DFT results

Task: estimate the r²SCAN+U result for Li5CrCl8 in Cmmm.
Answer: electron effective mass for density of states calculations 5.3 m_0, effective density of states for electrons at T = 300 K 3.1e+20 cm⁻³, energy offset of the next same-spin conduction band 0.02 eV, absolute energy difference between the majority- and minority-spin conduction band edges 1.29 eV, effective mass of holes 5.4 m_0 and hole density-of-states effective mass 4.0 m_0

Task: estimate the r²SCAN result for Y2CS in R3m.
Answer: electron effective mass for density of states calculations 0.91 m_0, effective density of states for electrons at T = 300 K 2.2e+19 cm⁻³, gap to the next-higher conduction band 3.21 eV, effective mass of holes 0.63 m_0, hole density-of-states effective mass 2.2 m_0 and valence band effective density of states Nv at 300 K 8e+19 cm⁻³

Q: What does r²SCAN+rVV10 give for C9H16Cl2NO8Pr in P-1, triclinic?
A: The electron effective mass for density of states calculations is 16 m_0, the effective density of states for electrons at T = 300 K is 1.6e+21 cm⁻³, the gap to the next-higher conduction band is 0.09 eV, the effective mass of holes is 8.1 m_0, the hole density-of-states effective mass is 6.7 m_0 and the valence band effective density of states Nv at 300 K is 4.4e+20 cm⁻³.

Q: What does r²SCAN+U give for CrAlLi2O4 in P2/m, monoclinic?
A: The electron effective mass for density of states calculations is 6.9 m_0, the effective density of states for electrons at T = 300 K is 4.6e+20 cm⁻³, the energy offset of the next same-spin conduction band is 0.20 eV, the effective mass of holes is 4.0 m_0, the hole density-of-states effective mass is 6.0 m_0 and the valence band effective density of states Nv at 300 K is 3.6e+20 cm⁻³.

Task: estimate the r²SCAN+rVV10 result for C8H14F2O5 in P-1.
Answer: electron effective mass for density of states calculations 6.8 m_0, effective density of states for electrons at T = 300 K 4.5e+20 cm⁻³, gap to the next-higher conduction band 0.02 eV, effective mass of holes 17 m_0, hole density-of-states effective mass 12 m_0 and valence band effective density of states Nv at 300 K 1.1e+21 cm⁻³

Task: estimate the r²SCAN result for CsK(ClO4)2 in R-3m.
Answer: electron effective mass for density of states calculations 0.57 m_0, effective density of states for electrons at T = 300 K 1.1e+19 cm⁻³, gap to the next-higher conduction band 1.13 eV, effective mass of holes 17 m_0, hole density-of-states effective mass 22 m_0 and valence band effective density of states Nv at 300 K 2.6e+21 cm⁻³

Task: estimate the r²SCAN result for Ag6SeSF2 in P1, triclinic.
Answer: electron effective mass for density of states calculations 0.44 m_0, effective density of states for electrons at T = 300 K 7.2e+18 cm⁻³, gap to the next-higher conduction band 1.72 eV, effective mass of holes 0.86 m_0, hole density-of-states effective mass 1.8 m_0 and valence band effective density of states Nv at 300 K 6.1e+19 cm⁻³

Q: What does r²SCAN give for CuRbFr2F6 in Fm-3m, cubic?
A: The electron effective mass for density of states calculations is 39 m_0, the effective density of states for electrons at T = 300 K is 6e+21 cm⁻³, the energy offset of the next same-spin conduction band is 0.00 eV, the hole density-of-states effective mass is 41 m_0, the valence band effective density of states Nv at 300 K is 6.6e+21 cm⁻³ and the VB1–VB2 splitting in the spin channel of the VBM is 0.00 eV.

Task: estimate the r²SCAN+rVV10 result for LaAg2LiCl6 in R3, rhombohedral.
Answer: electron effective mass for density of states calculations 0.54 m_0, effective density of states for electrons at T = 300 K 9.9e+18 cm⁻³, gap to the next-higher conduction band 0.21 eV, effective mass of holes 2.5 m_0, hole density-of-states effective mass 11 m_0 and valence band effective density of states Nv at 300 K 8.8e+20 cm⁻³

Q: What does r²SCAN+rVV10 give for CePrBr5 in P21/m?
A: The electron effective mass for density of states calculations is 5.9 m_0, the effective density of states for electrons at T = 300 K is 3.6e+20 cm⁻³, the energy offset of the next same-spin conduction band is 0.00 eV, the absolute energy difference between the majority- and minority-spin conduction band edges is 0.02 eV, the effective mass of holes is 4.0 m_0 and the hole density-of-states effective mass is 3.2 m_0.

Q: What does r²SCAN+U give for Cs2RbCeCl6 in Fm-3m?
A: The electron effective mass for density of states calculations is 25 m_0, the effective density of states for electrons at T = 300 K is 3.1e+21 cm⁻³, the energy offset of the next same-spin conduction band is 0.00 eV, the absolute energy difference between the majority- and minority-spin conduction band edges is 0.83 eV, the hole density-of-states effective mass is 21 m_0 and the valence band effective density of states Nv at 300 K is 2.5e+21 cm⁻³.

Q: What does r²SCAN give for GaAuYLi in F-43m, cubic?
A: The electron effective mass for density of states calculations is 2.2 m_0, the effective density of states for electrons at T = 300 K is 8.2e+19 cm⁻³, the gap to the next-higher conduction band is 2.18 eV, the effective mass of holes is 0.29 m_0, the hole density-of-states effective mass is 1.7 m_0 and the valence band effective density of states Nv at 300 K is 5.4e+19 cm⁻³.

Task: estimate the r²SCAN result for omeiite (OsAs2).
Answer: electron effective mass for density of states calculations 1.7 m_0, effective density of states for electrons at T = 300 K 5.5e+19 cm⁻³, gap to the next-higher conduction band 0.00 eV, effective mass of holes 1.0 m_0, hole density-of-states effective mass 2.7 m_0 and valence band effective density of states Nv at 300 K 1.1e+20 cm⁻³

Q: What does r²SCAN give for Sn4Ca4Sr3 in Immm, orthorhombic?
A: The electron effective mass for density of states calculations is 1.6 m_0, the effective density of states for electrons at T = 300 K is 5.1e+19 cm⁻³, the gap to the next-higher conduction band is 0.65 eV, the effective mass of holes is 0.72 m_0, the hole density-of-states effective mass is 2.0 m_0 and the valence band effective density of states Nv at 300 K is 7.3e+19 cm⁻³.

Q: What does r²SCAN+rVV10 give for PtZn2Br8 in C2/m, monoclinic?
A: The electron effective mass for density of states calculations is 11 m_0, the effective density of states for electrons at T = 300 K is 8.7e+20 cm⁻³, the gap to the next-higher conduction band is 0.10 eV, the effective mass of holes is 1.7 m_0, the hole density-of-states effective mass is 3.1 m_0 and the valence band effective density of states Nv at 300 K is 1.4e+20 cm⁻³.

Task: estimate the r²SCAN result for Mg10Si3O14F4 in Pnnm, orthorhombic.
Answer: electron effective mass for density of states calculations 0.43 m_0, effective density of states for electrons at T = 300 K 7e+18 cm⁻³, gap to the next-higher conduction band 0.83 eV, hole density-of-states effective mass 26 m_0, valence band effective density of states Nv at 300 K 3.3e+21 cm⁻³ and energy separation between the two highest valence bands 0.00 eV

Task: estimate the r²SCAN result for HfSr2O4 in I4_1/acd, tetragonal.
Answer: electron effective mass for density of states calculations 0.43 m_0, effective density of states for electrons at T = 300 K 7.1e+18 cm⁻³, gap to the next-higher conduction band 0.10 eV, effective mass of holes 4.4 m_0, hole density-of-states effective mass 10 m_0 and valence band effective density of states Nv at 300 K 8.1e+20 cm⁻³

Task: estimate the r²SCAN+rVV10 result for CdBa2Te3 in Pnma, orthorhombic.
Answer: electron effective mass for density of states calculations 0.54 m_0, effective density of states for electrons at T = 300 K 9.9e+18 cm⁻³, gap to the next-higher conduction band 0.00 eV, effective mass of holes 0.94 m_0, hole density-of-states effective mass 1.1 m_0 and valence band effective density of states Nv at 300 K 2.7e+19 cm⁻³

Task: estimate the r²SCAN result for NbNaS6 in Cc, monoclinic.
Answer: electron effective mass for density of states calculations 7.2 m_0, effective density of states for electrons at T = 300 K 4.8e+20 cm⁻³, gap to the next-higher conduction band 0.14 eV, effective mass of holes 3.8 m_0, hole density-of-states effective mass 5.5 m_0 and valence band effective density of states Nv at 300 K 3.2e+20 cm⁻³

Q: What does r²SCAN+rVV10 give for K3Au3Bi2 in R-3m?
A: The electron effective mass for density of states calculations is 0.41 m_0, the effective density of states for electrons at T = 300 K is 6.6e+18 cm⁻³, the gap to the next-higher conduction band is 0.79 eV, the effective mass of holes is 0.51 m_0, the hole density-of-states effective mass is 1.7 m_0 and the valence band effective density of states Nv at 300 K is 5.7e+19 cm⁻³.

Q: What does r²SCAN+U give for CaTiTaP3O12 in R3c, rhombohedral?
A: The electron effective mass for density of states calculations is 15 m_0, the effective density of states for electrons at T = 300 K is 1.5e+21 cm⁻³, the energy offset of the next same-spin conduction band is 0.00 eV, the effective mass of holes is 16 m_0, the hole density-of-states effective mass is 10 m_0 and the valence band effective density of states Nv at 300 K is 8.3e+20 cm⁻³.

Q: What does r²SCAN give for CuHgSBr in Pbam?
A: The electron effective mass for density of states calculations is 0.26 m_0, the effective density of states for electrons at T = 300 K is 3.2e+18 cm⁻³, the gap to the next-higher conduction band is 0.71 eV, the effective mass of holes is 1.5 m_0, the hole density-of-states effective mass is 4.1 m_0 and the valence band effective density of states Nv at 300 K is 2.1e+20 cm⁻³.

Q: What does r²SCAN give for LaBaBS4 in P2_1/m, monoclinic?
A: The electron effective mass for density of states calculations is 1.6 m_0, the effective density of states for electrons at T = 300 K is 5.1e+19 cm⁻³, the gap to the next-higher conduction band is 0.49 eV, the effective mass of holes is 0.89 m_0, the hole density-of-states effective mass is 1.8 m_0 and the valence band effective density of states Nv at 300 K is 6e+19 cm⁻³.

Q: What does r²SCAN+rVV10 give for Cs2BrF in P4/nmm?
A: The electron effective mass for density of states calculations is 0.45 m_0, the effective density of states for electrons at T = 300 K is 7.6e+18 cm⁻³, the gap to the next-higher conduction band is 0.55 eV, the effective mass of holes is 8.6 m_0, the hole density-of-states effective mass is 17 m_0 and the valence band effective density of states Nv at 300 K is 1.7e+21 cm⁻³.

Q: What does r²SCAN+rVV10 give for Cd3Cs2Br8 in C2/m, monoclinic?
A: The electron effective mass for density of states calculations is 0.40 m_0, the effective density of states for electrons at T = 300 K is 6.4e+18 cm⁻³, the gap to the next-higher conduction band is 0.94 eV, the effective mass of holes is 7.2 m_0, the hole density-of-states effective mass is 11 m_0 and the valence band effective density of states Nv at 300 K is 9e+20 cm⁻³.

Task: estimate the r²SCAN result for PtCaTeO6 in P312, trigonal.
Answer: electron effective mass for density of states calculations 4.6 m_0, effective density of states for electrons at T = 300 K 2.5e+20 cm⁻³, gap to the next-higher conduction band 0.38 eV, effective mass of holes 3.8 m_0, hole density-of-states effective mass 7.3 m_0 and valence band effective density of states Nv at 300 K 5e+20 cm⁻³

Task: estimate the r²SCAN+U+rVV10 result for VHgSbCl6 in P312, trigonal.
Answer: electron effective mass for density of states calculations 6.5 m_0, effective density of states for electrons at T = 300 K 4.2e+20 cm⁻³, energy offset of the next same-spin conduction band 1.61 eV, absolute energy difference between the majority- and minority-spin conduction band edges 1.46 eV, effective mass of holes 3.4 m_0 and hole density-of-states effective mass 3.9 m_0

Task: estimate the r²SCAN+U result for calcite-type VBO3 in R-3c, rhombohedral.
Answer: electron effective mass for density of states calculations 1.9 m_0, effective density of states for electrons at T = 300 K 6.4e+19 cm⁻³, energy offset of the next same-spin conduction band 0.70 eV, absolute energy difference between the majority- and minority-spin conduction band edges 1.51 eV, effective mass of holes 6.2 m_0 and hole density-of-states effective mass 12 m_0

Q: What does r²SCAN+rVV10 give for CsPbBF4Br2 in P-4m2, tetragonal?
A: The electron effective mass for density of states calculations is 2.2 m_0, the effective density of states for electrons at T = 300 K is 8.4e+19 cm⁻³, the gap to the next-higher conduction band is 0.22 eV, the effective mass of holes is 0.52 m_0, the hole density-of-states effective mass is 1.0 m_0 and the valence band effective density of states Nv at 300 K is 2.6e+19 cm⁻³.

Q: What does r²SCAN+U give for Co2Na2F7 in C2/m, monoclinic?
A: The electron effective mass for density of states calculations is 8.3 m_0, the effective density of states for electrons at T = 300 K is 6e+20 cm⁻³, the energy offset of the next same-spin conduction band is 0.03 eV, the absolute energy difference between the majority- and minority-spin conduction band edges is 3.21 eV, the hole density-of-states effective mass is 18 m_0 and the valence band effective density of states Nv at 300 K is 2e+21 cm⁻³.

Q: What does r²SCAN+U give for CoCs2F4 in I4/mmm, tetragonal?
A: The electron effective mass for density of states calculations is 27 m_0, the effective density of states for electrons at T = 300 K is 3.4e+21 cm⁻³, the energy offset of the next same-spin conduction band is 0.82 eV, the effective mass of holes is 26 m_0, the hole density-of-states effective mass is 14 m_0 and the valence band effective density of states Nv at 300 K is 1.3e+21 cm⁻³.

Q: What does r²SCAN+rVV10 give for C10H4ClMnO4S in P-1, triclinic?
A: The electron effective mass for density of states calculations is 9.6 m_0, the effective density of states for electrons at T = 300 K is 7.5e+20 cm⁻³, the gap to the next-higher conduction band is 0.43 eV, the effective mass of holes is 6.2 m_0, the hole density-of-states effective mass is 9.0 m_0 and the valence band effective density of states Nv at 300 K is 6.8e+20 cm⁻³.